Simulation summary

Within r2SCAN, CoTa3(210) [#223] is found to have a surface formation energy of 2.94 J m-2.